First-principles data

At the PET-OMat-S (machine-learned potential) level, Zr5Mo in C2/m (+2.4% biaxial strain in the (001) plane, other dimensions held) (remark: without LO-TO splitting) shows a maximum zone-center phonon frequency (no LO-TO splitting) of 179 1/cm. According to PBEsol, RbNbO3 in #160 (using the KNbO3 cell parameters) (remark: without LO-TO splitting) has a maximum zone-center phonon frequency (no LO-TO splitting) of 554 1/cm. At the PBEsol level, LaGaSe2 in #4 (remark: without LO-TO splitting) shows a maximum zone-center phonon frequency (no LO-TO splitting) of 222 1/cm. According to PBEsol, InAlSb2 in Pmn21 (remark: without LO-TO splitting) has a maximum zone-center phonon frequency (no LO-TO splitting) of 304 1/cm. At the SevenNet-0 (machine-learned potential) level, RbAcSe2 in #194 (remark: without LO-TO splitting) shows a maximum zone-center phonon frequency (no LO-TO splitting) of 159 1/cm. According to SevenNet-0 (machine-learned potential), ZnSnS3 in #148 (remark: doubtful: it relaxed to a cell whose proportions differ from the given one's by over 8%; without LO-TO splitting) has a maximum zone-center phonon frequency (no LO-TO splitting) of 283 1/cm. At the PET-OMat-S (machine-learned potential) level, Al5N4As in #44 (remark: without LO-TO splitting) shows a maximum zone-center phonon frequency (no LO-TO splitting) of 713 1/cm. At the PET-OMat-S (machine-learned potential) level, TaNb2WP4 in Pmm2 (remark: without LO-TO splitting) shows a maximum zone-center phonon frequency (no LO-TO splitting) of 401 1/cm. According to r2SCAN, In2Ga2Al3N7 in #160 (remark: without LO-TO splitting) has a maximum zone-center phonon frequency (no LO-TO splitting) of 844 1/cm. According to PBEsol, NaAgF2 in P21/m (-1% uniaxial strain along [100]) (remark: without LO-TO splitting) has a maximum zone-center phonon frequency (no LO-TO splitting) of 311 1/cm. At the r2SCAN level, TaZr2Mo5 in #139 (remark: without LO-TO splitting) shows a maximum zone-center phonon frequency (no LO-TO splitting) of 238 1/cm. At the HSE06 level, Pd3CuNi2In6 in R-3 (remark: without LO-TO splitting) shows a maximum zone-center phonon frequency (no LO-TO splitting) of 210 1/cm. According to r2SCAN, CsCo2P2 in #139 (remark: without LO-TO splitting) has a maximum zone-center phonon frequency (no LO-TO splitting) of 391 1/cm. According to PET-OMat-S (machine-learned potential), Sr2MnO3 in #71 (remark: without LO-TO splitting) has a maximum zone-center phonon frequency (no LO-TO splitting) of 538 1/cm. At the PBEsol level, VRuCoSi3 in #160 (biaxial ε∥ = +1%, (0001) plane) (remark: without LO-TO splitting) shows a maximum zone-center phonon frequency (no LO-TO splitting) of 352 1/cm. According to HSE06+D3(BJ), 2H-NbSe2 in P63/mmc (+3% shear strain between [1-100] and [0001]) (remark: without LO-TO splitting) has a maximum zone-center phonon frequency (no LO-TO splitting) of 326 1/cm.